compound  symmetry  system  method  remark  result
orthorhombic Li₂SiO₃  Cmc2₁  -  rev-vdW-DF2  -  hole mass (harmonic mean over directions) 2.463 m_e
cubic BaTiO₃  -  [001]–[110] shear strain: +1.5%  PBEsol  -  hole mass (harmonic mean over directions) 1.084 m_e; energy relative to the unstrained cell 1.117 meV/atom; shear stress 1.909 GPa
orthorhombic Ca₂Mg₂OF₆  Pmmn  +2% equibiaxial strain in (001)  PBE+D3(BJ)  doubtful  hole mass (harmonic mean over directions) 9.335 m_e
LaInScAlO6  I-4  -  PBE  -  hole mass (harmonic mean over directions) 1.201 m_e
trigonal Sr₃Zr₂HfO₉  P3̄m1  lattice parameters set to Ba₃Zr₂HfO₉ values  PW91  -  hole mass (harmonic mean over directions) 1.313 m_e
monoclinic ordered GeS₀.₂₅Se₀.₅Te₀.₂₅  Pm  +1.5% axial strain in the [010] direction  LDA  -  hole mass (harmonic mean over directions) 0.297 m_e
trigonal Sc₃AlIn₂N₆  P31m  -  r²SCAN  -  hole mass (harmonic mean over directions) 1.480 m_e
orthorhombic NaLaTi₂O₆  Amm2  biaxially strained by +2.4% in the (010) plane, cell otherwise fixed  PBE  doubtful  hole mass (harmonic mean over directions) 1.300 m_e
orthorhombic Hf₃SiO₈  Immm  -  r²SCAN  -  hole mass (harmonic mean over directions) 1.714 m_e
cubic CsLiMoS₄  F4̄3m  -  vdW-DF-cx  -  hole mass (harmonic mean over directions) 1.264 m_e
trigonal ordered Sc₀.₅In₀.₅N  P3̄m1  -  PBE  -  hole mass (harmonic mean over directions) 0.425 m_e; shear modulus (Hill average) 114.1 GPa; Young's modulus (Hill average) 282.4 GPa; elastic constant C11 353.2 GPa; elastic constant C12 100.9 GPa
Mg3Be3Zn2S8  C2/m  -  r²SCAN  -  hole mass (harmonic mean over directions) 0.734 m_e
tetragonal TiSn₃O₆  P4/mmm  -  PBEsol  -  hole mass (harmonic mean over directions) 0.374 m_e
Sc₂BiSbSe₄Te₂  -  two-dimensional (2D) nanosheet, biaxial strain ε_∥ = -2%  PBEsol  -  hole mass (harmonic mean over directions) 0.399 m_e; energy relative to the unstrained cell 6.820 meV/atom; mean in-plane stress, positive in tension -1.945 N/m
tetragonal HfSn₃O₈  I4̄2m  at a pressure of 2.5 GPa  optB88-vdW  -  hole mass (harmonic mean over directions) 1.685 m_e
SnSSe  -  two-dimensional (2D) nanosheet  MS2  -  hole mass (harmonic mean over directions) 0.402 m_e
orthorhombic ordered PbHf₀.₅Ti₀.₅O₃  Amm2  -  PBEsol  -  hole mass (harmonic mean over directions) 0.510 m_e
tetragonal Na₂Mg₂CS  P4mm  biaxially strained by +1.5% in the (001) plane, cell otherwise fixed  r²SCAN  -  hole mass (harmonic mean over directions) 0.929 m_e
In2GeSiO7  Cm  +1.5% uniaxial strain along [100]  PBE+D3(BJ)  doubtful  hole mass (harmonic mean over directions) 2.331 m_e
clinoenstatite (MgSiO₃)  -  -  PBEsol  doubtful  hole mass (harmonic mean over directions) 5.764 m_e
hexagonal TiSiC₂  P6₃mc  -  r²SCAN  doubtful  hole mass (harmonic mean over directions) 1.553 m_e
cubic perovskite SrSnO₃  -  at a pressure of 10 GPa  MS2  doubtful  hole mass (harmonic mean over directions) 1.001 m_e
alpha-BeCl2  Ibam  -  PBE+D3(BJ)  doubtful  hole mass (harmonic mean over directions) 3.104 m_e
tetragonal MgGeN₂  I4̄2d  -  LDA  -  hole mass (harmonic mean over directions) 0.557 m_e; energy relative to the Pna21 structure 23.21 meV/atom